Task: estimate the r²SCAN result for Ca3Hg2 in #127 (remark: doubtful: it includes the strain energy of another functional's geometry).
Answer: formation energy -0.5 eV per atom
In the lab, it shows a formation enthalpy of -0.496 eV/atom (298 K, Knudsen effusion mass spectrometry).

Task: estimate the r²SCAN result for WMo3Si8 in #12.
Answer: formation energy -0.4 eV per atom

Q: What does SevenNet-0 (machine-learned potential) give for Mg3O2Se in #164?
A: The formation energy is -1.9 eV per atom.

Q: What does PET-OMat-S (machine-learned potential) give for PtAl4 in #68?
A: The formation energy is -0.4 eV per atom.

Q: What does PBE give for CdMgS2 in #156?
A: The formation energy is -1.0 eV per atom.

Q: What does PBE give for BaCaSb4O12 in #162?
A: The formation energy is -1.6 eV per atom.

Q: What does PBEsol give for CoMg2 in P-3m1?
A: The formation energy is 0.3 eV per atom.

Q: What does SevenNet-l3i5+D3(BJ) (machine-learned potential) give for In3AlO6 in #146?
A: The formation energy is -2.0 eV per atom.